DFT results

With PBEsol ΔSCF on r²SCAN+rVV10 geometries, we obtain for a surface In atom (bonded to 3 O, and to F of the adsorbate; 0.7 Å below the adsorbate-free surface's top heavy atom) beside reacted NF3 (split into NO (with O from the slab, on O), F (on In and Zn) and 2 × F (on Ga)) on InGaZnO$_4$ (amorphous, bare surface) (coverage 0.86 per nm²) (remark: its lab check passed, but had no case like this; one small patch, and a learned potential made the glass; its calibration, in a metal, may not carry over; other products may be lower) an E$_B$(In 3d5/2) (adsorbate-free surface E$_{vac}$ = 0, calibrated to one experimental line) of 451.04 eV.